Simulation summary

At the r²SCAN+rVV10 level, orthorhombic SrIrH7 in Cmcm, no. 63 shows a magnetic moment per atom of 0.00 Bohr magnetons per atom.
According to r2SCAN, cubic perovskite CsSnF3 has a magnetic moment per atom of 0.00 Bohr magnetons per atom.
At the r²SCAN+rVV10 level, RbCdScSe3 in Cmcm shows a lowest optical phonon frequency of 43 1/cm, a highest optical phonon frequency for q → 0 including the nonanalytic term of 266 1/cm, a total bandwidth of hyperbolic dispersion of 166 1/cm and a lowest polar transverse optical phonon frequency ω_TO of 46 1/cm.
According to r2SCAN, BaBeAlI7 in P1 has a ΔE_f of -1.12 eV per atom.
According to r2SCAN, orthorhombic Mg2TiO4 in Pnma, no. 62 (temperature: 300) has a r2SCAN-BTE phonon thermal conductivity at 300 K, maximised over all directions of 6.00 W/(m·K), a mean κ_lat at 300 K with no phonon–isotope scattering (r2SCAN phonon BTE) of 5.10 W/(m·K), a four-phonon scattering fraction for heat-carrying modes at 300 K from the Boltzmann transport equation with r2SCAN of 7 % and a phonon mean free path at 50% cumulative lattice thermal conductivity at 300 K (BTE, r2SCAN) of 16.3 nm.
According to r²SCAN+rVV10, tetragonal SrIF in P4/nmm, no. 129 has a mass per unit volume of 4.90 g cm⁻³, a decomposition energy (negative if stable) of -61 meV per atom and a cohesive energy of 4.60 eV per atom.
At the r²SCAN+rVV10 level, monoclinic BiTaBr2F6 in C2, no. 5 shows a ΔE_f of -2.64 eV per atom.
According to strained cells' levels (r²SCAN, without spin-orbit coupling), trigonal BaAlSiH in P3m1, no. 156 has a hole deformation potential of 2.5 eV.
According to PBEsol with the coupling to phonons, HfSb2 in P4/nmm has an electronic heat capacity coefficient γ_el of 4.38 mJ/(mol K²).
According to r²SCAN+D4, monoclinic CdSb2S3Br2 in C2/m, no. 12 has a minimum splitting between the top two valence bands near the VBM of 0.06 eV, a smallest principal effective mass of holes of 1.31 m_e, a highest hole effective mass in any crystal direction of 7.66 m_e, a splitting between the top two valence bands at the VBM of 0.19 eV, a conduction-band effective mass ratio in the layer plane (heaviest to lightest direction) of 8.1 and an electron effective mass along the lightest in-plane direction of 0.16 m_e.
According to r2SCAN, trigonal Sn5Te4 in P-3m1, no. 164 has a magnetic moment per atom of 0.00 Bohr magnetons per atom.
At the r2SCAN level, P5S in Imm2 (temperature: 300) shows a four-phonon scattering fraction for heat-carrying modes at 300 K from the Boltzmann transport equation with r2SCAN of 9 % and a phonon mean free path at 50% cumulative lattice thermal conductivity at 300 K (BTE, r2SCAN) of 92.5 nm.
At the r²SCAN+rVV10 level, tetragonal LaBi2O4I in P4/mmm, no. 123 shows a pressure coefficient of the mean refractive index of 9.77 10⁻³ per GPa, a max. stress optical coefficient (SOC) of 22.67 per TPa, a maximum acousto-optical figure of merit n⁶p²/(ρv³) for longitudinal sound waves of 27.03 10⁻¹⁵ s³/kg and a largest Brillouin scattering figure of merit n⁷p²/ρv of 696 10⁻⁹ m² s/kg.
According to HSE06, tetragonal KCd4As3 in P4/mmm, no. 123 has a calculated bandgap energy of 0.48 eV.
At the optB86b-vdW level, rhombohedral CaMg4Sb2Te2 in R-3m, no. 166 shows a calculated minimum vertical gap between the valence and conduction bands of 1.66 eV.
According to r²SCAN+rVV10, cubic NaLiBi2 in Fm-3m, no. 225 has a spectral width of the transparent region above the lowest plasmon frequency of 0.79 eV, a hyperbolic bandwidth of 0.00 eV, a chroma in the L*a*b* color space of 1, a L* of 99, a redness (a*) of 0.00 and a CIE 1976 colour parameter b* of 1.
According to r²SCAN+rVV10, trigonal NiGeSi2 in P-3m1, no. 164 has an average volume per atom of 15.3 A^3/atom.
According to r²SCAN+rVV10, tetragonal KH4ClF4 in P4/nbm, no. 125 has a mass per unit volume of 1.77 g cm⁻³, a decomposition energy (negative if stable) of 6 meV per atom and a cohesive energy of 3.32 eV per atom.
According to r2SCAN, brannerite-type MgV2O6 in C2/m, no. 12 (temperature: 600) has a r2SCAN-BTE phonon thermal conductivity at 600 K, maximised over all directions of 4.46 W/(m·K), a mean κ_lat at 600 K with no phonon–isotope scattering (r2SCAN phonon BTE) of 3.23 W/(m·K), a four-phonon scattering fraction for heat-carrying modes at 600 K from the Boltzmann transport equation with r2SCAN of 16 % and a phonon mean free path at 50% cumulative lattice thermal conductivity at 600 K (BTE, r2SCAN) of 2.2 nm.
At the r²SCAN, for the best-conducting or the mean polarisation level, hexagonal CaCuSi in P6_3/mmc, no. 194 shows a lowest plasmon energy (best-conducting or mean polarization) of 3.38 eV.
According to r²SCAN+rVV10, cubic CsSiI3 in Pm-3m, no. 221 has a mass per unit volume of 4.65 g cm⁻³, a decomposition energy (negative if stable) of 143 meV per atom, a cohesive energy of 2.78 eV per atom and a DOS(E_F) of 0.00 per eV per atom.
At the HSE06 level, AcHO in P42/mmc shows a calculated minimum vertical gap between the valence and conduction bands of 4.01 eV.
At the HSE06 level, tetragonal Pb2ThO4 in P4/mmm, no. 123 shows a calculated bandgap energy of 2.72 eV.
According to r²SCAN, for the best-conducting or the mean polarisation, rhombohedral MgAl6Si4 in R-3c, no. 167 has a lowest plasmon energy (best-conducting or mean polarization) of 16.13 eV.
According to G0W0 with the Bethe-Salpeter equation (from r²SCAN), cubic SrPbAlNbO6 in F-43m, no. 216 has a calculated optical gap E_opt from G_0W_0 plus the Bethe-Salpeter equation of 4.04 eV, a G0W0-BSE energy of the first direct exciton of 4.09 eV and a calculated E_b of the optical-gap exciton of 0.69 eV.
At the r2SCAN level, tetragonal RbScOF2 in P4/mmm, no. 123 shows a ΔE_f of -3.53 eV per atom.
According to r2SCAN, orthorhombic Cs2ThO3 in Cmc2_1, no. 36 has a mass per unit volume of 5.97 g cm⁻³, a decomposition energy (negative if stable) of 49 meV per atom and a cohesive energy of 5.28 eV per atom. In experiments on Cs2ThO3 (cubic), the density is 6.349 g/cm³ (theoretical (X-ray) density).
According to r²SCAN+rVV10, KMgP in P63/mmc has an average volume per atom of 27.0 A^3/atom.
At the r2SCAN level, orthorhombic TlSCN in Pbcm, no. 57 (remark: without LO-TO splitting) shows a highest-frequency Γ mode without LO–TO splitting of 2055 1/cm.
According to a learned potential, which relaxed it where DFT didn't, tetragonal Ni2PdSi in I4/mcm, no. 140 has a MLIP-optimized volume of 11.77 A^3/atom, a ML-potential formation energy at its own relaxed geometry of -0.446 eV per atom and an energy above the convex hull after relaxation with a machine-learned potential alone of 68 meV per atom.
At the r²SCAN+rVV10, for the best-conducting or the mean polarisation level, orthorhombic Cu3Te2Se in Pmmn, no. 59 shows a lowest plasmon energy (best-conducting or mean polarization) of 2.06 eV.
At the r²SCAN+rVV10 level, rhombohedral Ba2NF in R-3m, no. 166 shows a mass per unit volume of 5.68 g cm⁻³ and a cohesive energy of 4.56 eV per atom.